Calculated properties

[DFT-HSE06] ordered SrGe0.5Si0.5N2 [I-4, tetragonal], on the lattice of Ca2GeSiN4: calculated band gap = 5.05 eV
[DFT-HSE06] MgZn7O8 [P3m1], +1.5% biaxial strain in the (0001) plane: calculated band gap = 2.82 eV
[LDA+U] Ca6ZrO8 (calcium zirconium oxide) [Fm-3m, cubic]: calculated band gap = 3.89 eV
[DFT-HSE06] WGe2 [P6222], on the lattice of CrGe2 (remark: doubtful: the gap is so narrow that the bands may be crossed or inverted): calculated band gap = 0.14 eV
[HSEsol+SOC] BaCaMg intermetallic [P4/nmm, tetragonal]: calculated band gap = 0.00 eV
[DD-RSH-CAM+SOC] Sc2O2Se [P-3m1, trigonal]: calculated band gap = 2.46 eV
[DFT-r2SCAN] ordered Mg0.5Hg0.5SnAs1.5P0.5 [P1, triclinic], +0.75% biaxial strain in the (001) plane: calculated band gap = 0.28 eV
[evGW@r2SCAN] Co2P2O7 [C2/m]: calculated band gap = 6.38 eV
[DFT-r2SCAN] InVO4 [F-43m]: calculated band gap = 4.20 eV
[evGW0@PBEsol] InAlB2P4 [Pmm2], at 5 GPa: calculated band gap = 0.81 eV
[DFT-HSE06] ordered Cd0.25Hg0.25Zn0.5S [P-42m, tetragonal]: calculated band gap = 1.98 eV
[HSE06+D3] LiYCl4 (lithium yttrium chloride) [C2/m, monoclinic], +1% uniaxial strain along [010]: calculated band gap = 5.23 eV
[DSH] InGaAlN3 (indium gallium aluminum nitride) [Cm, monoclinic]: calculated band gap = 2.87 eV
[SOGGA] Ti2Zr3WC3 (titanium zirconium tungsten carbide) [P3m1, trigonal]: calculated band gap = 0.00 eV
[DFT-HSE06] Mg3PtZn2 intermetallic [P4/mmm, tetragonal]: calculated band gap = 0.00 eV
[MS0] Zr2AuB2 (zirconium gold boride) [Cmmm, orthorhombic], on the lattice of Ti2AuB2: calculated band gap = 0.00 eV